Computed values

Within r²SCAN+rVV10, fluorinated monoclinic ZrO2(001) with 7.5 bridging F/nm², after adsorption of 0.9 HF/nm² (1.07 nm² slab cell) (remark: from a provisional projection) is found to have a mean ICOHP of the intact back bonds to F, O before the modification (surface Zr bonded to 1 F of the added atoms) of -4.61 eV and a mean ICOHP of the intact back bonds to F, O after the modification (surface Zr bonded to 1 F of the added atoms) of -3.76 eV.